Computed values

With PBE, we obtain for monoclinic Nb$_{2}$CN(100) [C2/m, #12] (6.7 Å thick) a surface formation energy of 1.4 J m⁻².